Calculated properties

a single O atom inserted into amorphous W2C (in one cell, at the highest saddle of the easiest endless path, with nearby atoms W 1.97, W 2.02, C 2.15, W 2.19, W 2.37 Å away, without zero-point energy) was studied in RPBE on rescaled r2SCAN geometries (remark: not checked against measurements; an unconverged hop may be higher; for H in metallic glasses such barriers are mostly above the measured ones; a learned potential made the glass), where its activation energy for permeation per atom relative to triplet O2 gas equals 0.41 eV and its diffusion barrier equals 1.87 eV.

Within r2SCAN+rVV10, the (001)-oriented surface of P21/c monoclinic HfO2 (with water at a chemical potential of -1.5 eV from a free molecule's energy at 0 K, lowest termination found) (remark: not checked against measurements) is found to have a water coverage of 3.8 H2O per nm².

Within r²SCAN, a Ga atom (bonded to 4 O; 2.56 Å from the defect) at interstitial H (charge -1; as a hydroxyl; nearest metals Zn at 2.3 Å, Zn at 2.4 Å, In at 2.5 Å, Ga at 2.6 Å and Ga at 2.8 Å) in a-InGaZnO (In:Ga:Zn = 1:1:2) (remark: not checked against measurements; a learned potential made the glass; it may ionize in a larger cell; metals trap two of the electrons, and in HSE06 such forms are almost never as stable as charge +1; without the cell's charged background, about 0.2 eV higher per unit of positive charge; with the core hole its sign may differ) is found to have an initial-state gallium 1s core-electron binding energy minus its mean value in the film without defects of -0.05 eV and an initial-state chemical shift of the Ga 1s XPS binding energy from the same atom's defect-free value of -0.36 eV.

dissociation of adsorbed SiCl2F2 into adsorbed SiClF2 and an adsorbed Cl atom on Si-terminated MnP-type RhSi(011) (axes b < a < c) was studied in RPBE//rev-vdW-DF2 (remark: the reactant is unbound in this method, so this means little), where its reaction barrier measured from the adsorbed reactant equals 1.02 eV.